First-principles data

VAgTe₂ (R3̄m) | DFT (PBEsol) (remark: not the ground state) | Drude plasma energy (along c) 1.880 eV | resistivity times mean free path, ρλ (mean over directions) 20.55 10⁻¹⁶ Ω m² | resistivity times mean free path, ρλ (in the basal plane) 18.75 10⁻¹⁶ Ω m² | resistivity times mean free path, ρλ (along c) 25.46 10⁻¹⁶ Ω m²
ZrPCl (P4̄m2), external pressure of 1 GPa | vdW-DF-cx | volume 21.0 Å³ per atom
Ga₃Y (Pm3̄m) | DFT (PBEsol) | lowest optical phonon at the zone centre (negative if imaginary) 90.33 cm⁻¹
PdCo (Pm3̄m) | EAM (force field) | energy relative to the P-6m2 structure 17.87 meV/atom